HSE06@PBE run on GaS (gallium monosulfide), two-dimensional crystal, uniaxial strain ε_yy = -1.5%, y in-plane and ⊥ shortest lattice vector finished: calculated energy gap = 3.30 eV
r²SCAN run on WMo7N8 [Cm] finished: shortest Mo–neighbor distance in the first coordination shell = 2.114 Å, longest center-to-vertex distance in the Mo coordination polyhedron = 2.264 Å
AM05 run on NiCoSi4 [No. 123], under uniaxial strain of -0.75% in the [001] direction finished: atomic volume = 12.5 Å³/atom
GLLB-SC run on Ge2N2O [No. 44], under uniaxial strain of +1.5% in the [010] direction finished: calculated energy gap = 4.05 eV
GGA-PBEsol run on HfZrGe2O8 [C222] finished: atomic volume = 12.6 Å³/atom
r²SCAN run on Zr2TiO6 [No. 164], cell parameters taken from HfZr2O6 finished: mean distance to the closest neighbouring atom = 2.148 Å, avg. NN distance at the Ti site (8 neighbors) = 2.141 Å
LDA (VWN) run on TaMoS4 [P-6m2], at 0.5 GPa finished: DOS(E_F) = 0.418 states/eV per atom
GGA-PBE run on NiMnS2 [No. 227] (remark: doubtful) finished: net magnetic moment μ = 0.76 μB/atom
r2SCAN+rVV10 run on MoNb2Ti2C5 [No. 166] finished: near-Fermi-level density of states (DOS, window half-width ≈ 0.2 eV) = 0.315 states/eV per atom
RPBE run on ordered Bi2Te1.5Se1.5, two-dimensional crystal, under an in-plane biaxial strain of +2.25% finished: ionisation energy = 5.40 eV
r²SCAN run on TiHfSn2O6 [No. 107] finished: atomic volume = 13.7 Å³/atom
GGA-PBEsol run on TiCrC2 [R-3m], -3.6% uniaxial strain along [0001], other dimensions held finished: calculated energy gap = 0.00 eV
MACE-MPA-0 (machine-learned potential) run on Cu3AgCo [No. 44] finished: Hill shear modulus = 45.10 GPa, polycrystalline Young's modulus (Hill) = 121.0 GPa, ν_H = 0.341, polycrystalline P-wave velocity = 4.541 km/s, transverse wave speed c_T in a polycrystalline solid = 2.229 km/s, elastic Debye temperature θ_D = 316.3 K
GGA-PBEsol run on ordered Mg0.5Zn0.5Te [No. 156], under biaxial strain of +0.8% in the (0001) plane finished: atomic volume = 30.9 Å³/atom
PET-OMAD-S (machine-learned potential) run on Ge5C7 [No. 25] (remark: without LO-TO splitting) finished: highest optical phonon frequency at Γ = 952 cm-1
DFT-LDA run on SnPbO2, two-dimensional crystal, under an in-plane biaxial strain of +3.2% finished: calculated minimum direct band gap = 2.038 eV
GGA-PBE run on Mn6AlBSb [P-6] finished: density ρ = 7.173 g/cm³, mean distance to the closest neighbouring atom = 2.300 Å, a = 6.595 Å, lattice constant c = 3.006 Å, mean distance between the Mn site and its first-shell neighbors = 2.633 Å
GGA-PBE run on Co2WTi [No. 123], cell parameters taken from TiWRu2 finished: calculated energy gap = 0.00 eV
GGA-PBE run on CdCl2 (cadmium(II) chloride), two-dimensional crystal finished: E_form = -1.13 eV per atom
GGA-PBEsol run on Ti2Ag5F13 [No. 12], under biaxial strain of +1.5% in the (001) plane finished: CBM effective mass = 0.84 m_0
r²SCAN run on PbSn2Si [No. 160] finished: near-Fermi-level density of states (DOS, window half-width ≈ 0.2 eV) = 0.089 states/eV per atom
BLYP run on PdNi7Ge4Si4 [Pm], +1.6% uniaxial strain along [001], other dimensions held finished: near-Fermi-level density of states (DOS, window half-width ≈ 0.4 eV) = 0.319 states/eV per atom
DFT-LDA run on SnHfSr2O6 [No. 83], (001)-plane biaxial strain: +2%, cell clamped out of plane finished: strain energy per atom = 12.02 meV/atom, mean in-plane stress (negative in compression) = 6.999 GPa
PET-OMat-S (machine-learned potential) run on CaMoSe2Cl [I-4m2] finished: min. optical phonon freq. at Γ (imag. as negative) = 27.06 cm-1